First-principles data

Crystal  Functional  Result
a-Ti0.33Si0.67/Si (contact sample 2, dopant: As_Si, plane 2, site 1, NN: 4 Si)  r²SCAN (our DFT code, unrelaxed)  segregation energy from the bulk -0.597 eV; shift of the electron barrier -0.427 eV
Ga for Ge in plane 2 (site 5, with 3 Ge and 1 Si as neighbours) at a contact of amorphous Ti0.50(Si,Ge)0.50 on Si0.5Ge0.5, wide sample 9  r²SCAN (VASP, relaxed, force limit: 0.01)  segregation energy from the bulk -0.426 eV; shift of the electron barrier 0.107 eV; volume added by the dopant -0.839 Å³